Computed values

reaction NH3* + O* → NH2* + OH* on the Mo(111) surface; r²SCAN+rVV10//rev-vdW-DF2 (remark: the same calculation in rev-vdW-DF2 missed its lab check); ΔE‡ from the separately adsorbed reactants: 0.30 eV
conversion of Ta(CH3)2* + H* to Ta(CH3)* + CH4* on the N termination of ε-TaN(10-11); r²SCAN+rVV10//rev-vdW-DF2 (remark: the same calculation in rev-vdW-DF2 missed its lab check; the saddle is only one stage's, and another may be higher; DFT didn't follow the whole path); ΔE‡ from the separately adsorbed reactants: 1.99 eV
step Si2H6* + Cl* → SiH3SiH2* + HCl* on the Ru/Si-terminated (110) facet of RuSi in the CsCl structure; r²SCAN+rVV10//rev-vdW-DF2 (remark: the same calculation in rev-vdW-DF2 missed its lab check; an adsorbate has partly split; the top lies below the separated reactants or products); ΔE‡ from the separately adsorbed reactants: 0.86 eV
reaction Rh(MeCp)* + O* → Rh* + cyclo[C(CH3)(O)CHCHCHCH]* on Rh(111); RPBE//rev-vdW-DF2 (remark: the saddle is only one stage's, and another may be higher; a much lower path may exist; DFT didn't follow the whole path); ΔE‡ from the separately adsorbed reactants: 2.66 eV